{"compound": "4H-silicon carbide", "system": "defect pair of substitutional B on the Si site and substitutional vanadium on the Si site, 4H, 0 charge state, two Si sites coordinated by 4 C (1.89–1.90 Å) and by 4 C (1.88–1.89 Å) respectively", "method": "r²SCAN", "remark": "such values missed their lab check", "initial-state C 1s core-level binding energy shift relative to the pristine crystal for an atom 1.1 Å from the defect center [eV]": 0.23, "initial-state C 1s core-level binding energy shift relative to the pristine crystal for an atom 1.9 Å from the defect center [eV]": -0.01, "average change in carbon 1s binding energy from its perfect-crystal value for 2 atoms 2.5 Å from the defect center (initial-state approximation) [eV]": 0.26, "average change in silicon 2p binding energy from its perfect-crystal value for 2 atoms 2.6 Å from the defect center (initial-state approximation) [eV]": 0.04, "average change in carbon 1s binding energy from its perfect-crystal value for 2 atoms 2.8 Å from the defect center (initial-state approximation) [eV]": -0.16, "initial-state C 1s core-level binding energy shift relative to the pristine crystal for an atom 3.3 Å from the defect center [eV]": 0.33}